Formula; Symmetry; Case; Theory; Remark; Result
AlNb2C; R-3m; (0001) biaxial strain, ε∥ = +3%, ε⊥ = 0; HSE; -; lowest zone-centre optic mode frequency (negative when imaginary) 156.2 cm-1
InCuAuZr; F-43m; at the lattice parameters of ZrIrCuIn; GGA-PBEsol; -; "density of states within about 0.2 eV of the Fermi energy 0.343 states/eV per atom; Fermi velocity averaged over the Fermi surface 6.637 10⁵ m/s; Drude plasma energy ħω_p averaged over directions 5.144 eV; direction-averaged ρλ 13.46 10⁻¹⁶ Ω m²"
AlB2P2Sb; P3m1; at the lattice parameters of GaB2P2Sb; HSE; without LO-TO splitting; highest optical phonon frequency at Γ 731 cm-1
InCuPtSc; F-43m; -; BEEF-vdW; without LO-TO splitting; highest optical phonon frequency at Γ 209 cm-1
BTe; R3m; -; SCAN+rVV10; -; calculated bandgap energy 1.47 eV
ordered Ge2.5Si0.5C; R3m; -; GGA-PBEsol; -; lowest zone-centre optic mode frequency (negative when imaginary) 58.11 cm-1
VTaSr3O8; R3m; at the lattice parameters of Sr3VAsO8; HSE; -; calculated lowest direct band-gap energy E_dir 5.620 eV
ZnRh2Ba2; Immm; -; GGA-PBEsol; -; formation energy from the elements -0.26 eV atom⁻¹